In₂B₄P₃Sb₃ (P3m1)
functional: PET-OMAD-S (machine-learned potential)
remark: without LO-TO splitting
highest-frequency Γ mode without LO–TO splitting: 745 cm⁻¹

SrPd2SnP (I4mm), -1.2% biaxial strain in the (001) plane
functional: MACE-MPA-0 (machine-learned potential)
strain energy per atom: 0.833 meV per atom
average in-plane normal stress (+ tensile, − compressive): -0.545 GPa

In2GeTe4 (I-4m2)
functional: r²SCAN
near-Fermi-level density of states (DOS, window half-width ≈ 0.2 eV): 0.531 states/eV per atom

TaV2Si6 (C222), at 7.5 GPa
functional: MACE-MPA-0 (machine-learned potential)
volume per atom: 13 Å3/atom

scandium arsenide Sc₃As₄ (I-43d)
functional: PET-OMat-S (machine-learned potential)
volume per atom: 20 Å3/atom

A15 Nb₃Ge
functional: WC
remark: doubtful: the average over energy may be far from the value at the Fermi level itself, and can even change the other way
near-Fermi-level density of states (DOS, window half-width ≈ 0.2 eV): 1.408 states/eV per atom

C₈H₁₈As₂O₄ (C2/m)
functional: HSE06+D3
calculated band-gap energy: 5.6 eV

RuFe3Ga4 (P4/mmm)
functional: HSE06
remark: doubtful: it relaxed to a cell whose proportions differ from the given one's by over 8%
calculated band-gap energy: 0.0 eV